## wurtzite GaN, hydrogen interstitial paired with manganese on the gallium site, charge 0, spin 5/2, about C3v symmetry
r2SCAN on HSE06 geometries results
total gallium spin population: 0.11 electrons
total hydrogen spin population: 0.12 electrons
total manganese spin population: 4.31 electrons
total nitrogen spin population: 0.46 electrons